W<sub>2</sub>N (ditungsten nitride) [#141], freestanding 0.38 nm thick membrane with (101) surface orientation, made, 6 atomic layers, both faces W-terminated and cut 0.94 Å above the next N/W layer, 300 K, current along [010] by RPBE on rescaled r2SCAN geometries (remark: not checked against measurements) -> ballistic conductance per unit width 3.47 G₀/nm, Sharvin conductance per unit area 0.708 ×10¹⁵ S/m², ballistic conductance per area normalized to the bulk value 0.802, relative conductivity σ/σ<sub>bulk</sub> (constant-τ approximation, same τ for both) 0.369